formula	symmetry	system	theory	remark	result
GaS	-	sheet, +3.6% biaxial strain in its plane	r2SCAN+SOC	without LO-TO splitting	highest-frequency Γ mode without LO–TO splitting 340 cm^-1
SiGe	P3m1	-	GFN1-xTB (tight binding)	-	bulk modulus B_0 76 GPa
TiMn2	P63/mmc	-2.4% biaxial strain in the (0001) plane	GGA-PBEsol	-	electronic DOS in a window of about ±0.4 eV centered on the Fermi energy 1.283 states/eV per atom; highest spin magnetic moment among all atomic sites 0.002 μ_B
Sr2AlTaO6	P4/mmm	+1% biaxial strain in the (001) plane	r²SCAN	-	energy relative to the unstrained structure 2.862 meV per atom; mean biaxial stress (tension positive) 3.933 GPa
orthorhombic In2VPO8	#38	+2.4% (001) biaxial strain	MS2	-	electron effective mass m* 0.54 m_e
cubic NiMg	#221	-	GGA-PBEsol	doubtful	average band velocity magnitude at E_F 4.832 10⁵ m/s
MnFeCoPd	Pmm2	on the lattice of MnFeCoNi	SCAN	-	electronic DOS in a window of about ±0.4 eV centered on the Fermi energy 0.705 states/eV per atom; spin polarisation in the vicinity of the Fermi level -2.14 %; highest spin magnetic moment among all atomic sites 3.121 μ_B
cubic RbS4I	#216	-	MACE-MPA-0 (machine-learned potential)	-	C11 -33.91 GPa; C12 21.60 GPa; C44 -4.95 GPa